- Ru3PtNi3Ge4 (P3m1, no. 156), -0.75% biaxial strain in the (0001) plane: r²SCAN density of states within about 0.4 eV of the Fermi energy 0.666 states/eV per atom
- ordered Sc0.5Al0.5N (C2/m, no. 12), +1.5% shear strain between [010] and [100]: LDA harmonic mean of the directional hole effective masses 0.418 mₑ, E(ε) − E(0) 1.031 meV/atom, shear stress 2.281 GPa
- Zn3SSeTe (P3m1, no. 156): GGA-PBE density 4.942 g/cc, ⟨dNN⟩ 2.451 Å, cell length a 4.099 Å, unit cell dimension c 10.04 Å, ⟨dNN⟩ (Zn site, 4-fold coordination) 2.513 Å
- In3As2Sb (Cm): r²SCAN cell length a 22.99 Å, unit-cell parameter b 4.430 Å, unit cell dimension c 7.672 Å, density 5.553 g/cc, ⟨dNN⟩ 2.675 Å, conventional-cell β 109.4 deg